Crystal  Space group  Case  Functional  Remark  Result  measured
CoMnAs2  Pmn21  -  SevenNet-0 (machine-learned potential)  -  enthalpy of formation -0.32 eV atom⁻¹  -
MgCdSeS  Cm  -  GGA-PBEsol  -  mean atomic volume 25.3 A^3/atom  -
NbS₂  -  isolated sheet  GGA-PBE  -  mean density of states in a window of roughly ±0.4 eV centred on E_F 0.528 states/eV per atom  -
WMoTe₄  Cm  -  PBE+D3(BJ)  doubtful  CBM effective mass 0.45 m₀  -
Ag2InSn  -  (010) film, about 10 Å thick (on the ordered crystal's own axes), with Sb for the outermost In  r2SCAN meta-GGA  -  work function Φ 4.28 eV  -
(101̄0)-oriented CuSe surface  P6₃/mmc  6.7 Å thick film  GGA-PBE  -  work function Φ 5.36 eV  -
(100)-oriented LaCuOSe surface  P4/nmm  6.1 Å thick film  GGA-PBE  -  calculated bandgap energy 0.99 eV  bulk LaCuOSe (tetragonal, P4/nmm): band gap 2.82 eV (direct)
MnPdAs  P31m  -  SCAN  -  mean density of states in a window of roughly ±0.4 eV centred on E_F 0.337 states/eV per atom; spin polarization ratio near the Fermi energy 34.85 %; maximum spin magnetic moment on a single atom 4.091 μB  -
Hf2Nb3CN4  Cm  -  SCAN  -  mean density of states in a window of roughly ±0.4 eV centred on E_F 0.339 states/eV per atom  -
SiGe  Pmma  neutral Li in an interstitial position (Liᵢ), 32-site supercell, μ_Ge at the Ge-rich limit  GGA-PBE  -  E_f 0.29 eV  -
Y₃ScB₈  P6/mmm  -  MACE-MPA-0 (machine-learned potential)  -  polycrystalline shear modulus in the Voigt-Reuss-Hill approximation 140.6 GPa; isotropic Young's modulus in the Voigt–Reuss–Hill (VRH) scheme 329.6 GPa; elastic stiffness constant C11 390.2 GPa; elastic stiffness constant C12 59.38 GPa; elastic stiffness constant C13 75.40 GPa; elastic stiffness constant C33 309.9 GPa  -
Ge2SiN4  P21/m  -  HSE06@PBE  -  calculated E_g^dir 4.208 eV  -